Computed values

Within HISS, the (100) surface of Ni4Cu3Zn (I4/mmm) (4.0 Å film) is found to have a net magnetization of 0.5 μB per atom.

Within MACE-MPA-0 (machine-learned potential), hexagonal Y₆Ga₂Al (P-62m, No. 189) is found to have a Voigt–Reuss–Hill shear modulus of 17.96 GPa, a VRH-averaged elastic modulus E of 48.15 GPa, an elastic constant C11 of 63.97 GPa, an elastic constant C12 of 48.31 GPa, an elastic constant C13 of 39.47 GPa and an elastic constant C33 of 71.71 GPa.

Within DFT-LDA, rhombohedral Ba₄IrS₆ (R-3c, No. 167) (remark: doubtful: it includes the strain energy of another functional's geometry) is found to have a formation energy per atom of -1.9 eV per atom.

A freestanding sheet of rhombohedral Sb₂STe₂ (R-3m, No. 166) (layer count 1) was studied in HISS, where its calculated minimum vertical band gap equals 1.516 eV and its hole conductivity effective mass (directional harmonic mean) equals 0.261 m₀.

A neutral Fe vacancy in FeIn2S4 (I-42m) (35-atom cell) was studied in PBE0-1/3, where its net spin magnetisation per cell equals 18 μ_B and its largest atomic spin magnetic moment equals 3.763 μ_B.

Within r2SCAN meta-GGA, Ge-site Pb in Heusler FeCo₂Ge (12.5% Pb-doped) is found to have a mean density of states in a window of roughly ±0.4 eV centred on EF of 0.280 states/eV per atom, a spin polarisation of the electronic states near the Fermi level of 7.42 %, a net spin magnetisation per cell of 48 μ_B and a largest atomic spin magnetic moment of 3.122 μ_B.

A (111) surface slab of SrTl₃ (roughly 8 Å in thickness, outermost Sr sites occupied by Ca) was studied in GGA-PBEsol, where its work function Φ equals 3.5 eV.

a (100)-oriented tetragonal ZrMn₂B₂ surface (I4/mmm, No. 139) (8.4-Å-thick slab) was studied in HISS, where its mean density of states in a window of roughly ±0.2 eV centred on EF equals 0.347 states/eV per atom, its spin polarisation of the electronic states near the Fermi level equals 8.86 % and its largest atomic spin magnetic moment equals 4.082 μ_B.

a (10-11)-oriented rhombohedral Pd₂AuSn₄ surface (R-3m, No. 166) (11.2-Å-thick slab) was studied in HSE06 hybrid DFT, where its mean density of states in a window of roughly ±0.2 eV centred on EF equals 0.263 states/eV per atom.

Within GGA-PBEsol, a (110)-oriented monoclinic Ge₃Se₄ surface (C2/m, No. 12) (14.3-Å-thick slab) is found to have a nearest-neighbor distance averaged over all atoms of 2.486 angstrom, a film thickness (nucleus to nucleus) of 13.29 angstrom and a minimum distance between any two atoms of 2.396 angstrom.

Within HLE17, a neutral Cu-on-Se antisite (next to 2 Cu and 2 Pd) in PdCu2Se4 (Imma) (28-atom cell) is found to have a mean density of states in a window of roughly ±0.4 eV centred on EF of 0.655 states/eV per atom.

Hf3VTe8 (R-3m) was studied in rev-vdW-DF2, where its calculated electronic band gap equals 0.0 eV.